[r2SCAN] an O vacancy with added N near the interface of amorphous SiO2 on β-Ga2O3(-201), 1.0 Å into the β-Ga2O3 from interface 1 (remark: one site in one model; shallow levels aren't counted; the passivant doesn't stay bonded at the defect; includes a wider rearrangement of the stack; probably a metastable form; a more oxidized form may be more stable; its depth differs with its charge): stable defect charge with Fermi energy at the conduction band bottom of β-Ga2O3 = -1 e